Simulation summary

Q: What does HSE06 band edges on the r2SCAN+rVV10 line-up give for a wurtzite Al0.67Sc0.33N(0001) thin-film capacitor with its top and bottom Pt(111) electrodes shorted together (8 cation planes thick, ordered alloy with zigzag chains of the rarer cation, fcc Pt strained to fit the film, single domain, with In in place of all the outermost cations at its top interface, polarized away from the top interface) (remark: this method missed its lab check; an interface reacted)?
A: The electron barrier (interface that the polarization points away from) is 2.86 eV, the electron barrier (interface that the polarization points toward) is 2.39 eV, the hole barrier (interface that the polarization points away from) is 1.23 eV and the hole barrier (interface that the polarization points toward) is 1.69 eV.

Q: What does HISS give for V_{O}–C_{O} in sapphire (aluminium oxide) (net spin moment: 0 μB for charge 0, 1 μB for charge -1) (remark: a lower electronic state was found; such values missed their lab check)?
A: The vertical emission energy if radiative (electron capture at charge 0) is 2.22 eV, the vertical photoionization energy (electron release from charge -1) is 5.22 eV, the vertical emission energy if radiative (hole capture at charge -1) is 4.22 eV and the vertical photoionization energy (hole release from charge 0) is 7.23 eV.

Q: What does r2SCAN+rVV10 on r2SCAN geometries give for an added Rh atom in a-CaMgSi2O6 (EF = Eg/2 above the VBM) (remark: not checked against measurements; a learned potential made the glass)?
A: The most stable charge state is 1 e.

Task: estimate the HSE06 on r2SCAN geometries result for an O atom (bonded to 3 Ga; 3.19 Å from the defect) at an O vacancy holding one H (charge -1; as H on metal; the missing O was bonded to 1 In and 2 Ga; nearest metals Ga at 1.8 Å, In at 2.1 Å, Ga at 2.4 Å, In at 3.0 Å and Ga at 3.6 Å) in amorphous In-Ga oxide (In:Ga = 1:2) (remark: such values missed their lab check; a learned potential made the glass; it may ionize in a larger cell; metals trap two of the electrons, and in HSE06 such forms are almost never as stable as charge +1).
Answer: quadrupole coupling C_Q of ¹⁷O 6.21 MHz

Q: What does PBE0-D3(BJ)/SMD//B3LYP-D4 with no outer waters and a literature proton hydration energy give for the aqueous half-reaction [Cu(NH3)5(H2O)]³⁺ + e⁻ ⇌ [Cu(NH3)5]²⁺ + H2O (remark: the same calculation in ωB97M-V/SMD missed its lab check; the method's mean absolute error on like measurements is 0.38 V)?
A: The standard reduction potential vs SHE is 2.21 V.

Q: What does r2SCAN on r2SCAN+rVV10 geometries give for an O atom (in a molecule with no bond to the surface; bonded to C and Si; one of 3 alike) of intact adsorbed (3-aminopropyl)triethoxysilane on α-cristobalite SiO2(101) with OSiMe3 and OH coverages of 2.4 and 2.4 nm⁻² (surface coverage 0.61 nm⁻²) (remark: one of several forms of this termination)?
A: The Bader charge of O (ground state) is -1.39 e, the Bader charge of O (with the core hole, counting its charge) is -0.78 e, the adsorbate's gain of Bader electrons with the core hole (which overstates the charge transfer) is 0.06 and the range of the initial-state O 1s shifts over the like atoms (highest less lowest) is 0.09 eV.

Task: estimate the r2SCAN+rVV10 result for the band of the umbrella of CH3 bonded to Ir (one mode per cell) at the reacting site before the step Me* → CH2* + H* (earlier: Me is adsorbed alone) on bare Ir(111) (1.0 nm² cell) (remark: such values missed their lab check in r2SCAN+rVV10).
Answer: harmonic wavenumber 1201 cm-1 and harmonic wavenumber with D in place of H 913 cm-1

Task: estimate the PW6B95-D3(BJ)//ωB97X-D3(BJ) result for an intermediate of the gas-phase ligand exchange W(CH3)Cl4 + Al(CH3)3 → W(CH3)2Cl3 + Al(CH3)2Cl (doublet, with both the old and the new bonds) (remark: not checked against measurements; strong spin-orbit coupling is left out).
Answer: enthalpy at 298 K relative to the separated reactants -85.5 kJ/mol

Task: estimate the DFT-HSE06 result for interstitial H near the Ge(110)/GeO2 interface (z = 5.6 Å into a-GeO2 (z = 0 at interface 2), nearest bonded atoms 1 O at q = +1 and 1 O at q = -1) (remark: one site in one model; shallow levels aren't counted; its rebonding leaves an atom further out short of a bond; the H stays a proton, with its electrons on the stack's own atoms).
Answer: stable charge with the Fermi level at the VBM of Ge 1 e and stable charge with the Fermi level at the CBM of Ge -1 e

Q: What does r2SCAN+rVV10 give for one Sc adatom on free-standing monolayer h-BN with a tetravacancy (one N and its three neighbours removed) with O substituted at all 6 rim sites (relaxed adsorption geometry) (remark: this method missed its lab check)?
A: The distance from the sheet's mid-plane is 0.25 Å.

Task: estimate the r2SCAN+rVV10//rev-vdW-DF2 result for the HfSi(210) surface reaction SiF3* → SiF2* + F* (Si-terminated slab, cell edges b < c < a) (remark: the same calculation in rev-vdW-DF2 missed its lab check).
Answer: activation barrier from the adsorbed reactant 0.38 eV

Task: estimate the rev-vdW-DF2 result for Ru(CO)4(ads) on CO-precovered Ru(0001) with a CO areal density of 3.9 × 10^14 cm⁻² (cell cross-section 1.02 nm^2) (remark: this method missed its lab check on clean surfaces; a ligand is bound by another atom than usual; an adsorbed state may be short-lived).
Answer: adsorption energy (negative if bound) -4.10 eV